Calculated properties

Crystal, Symmetry, Theory, Remark, Result
O3-KCrS₂, -, r²SCAN, the magnetic order is undecided, magnetization M 0.75 μ_B/atom
U-Pd-Be compound UPd₃Be₂, P6/mmm, GGA-PBE, -, calculated band-gap energy 0.00 eV
Be₃NbN₃ (beryllium niobium nitride), P6̄m2, "HSE06, on the structure from r2SCAN, of the electrons alone, at long wavelengths", -, HSE06 refractive index 2.969; Δn (HSE06) 0.707
Pb₂Bi₂O₄Te, C2/m, r2SCAN+rVV10, -, ρ_calc 9.20 g/cm^3; ΔE vs. competing phases 33 meV atom⁻¹; cohesion energy 3.91 eV atom⁻¹